DFT results

* Y3ScO6 in R-3: r2SCAN ΔEf -3.87 eV atom⁻¹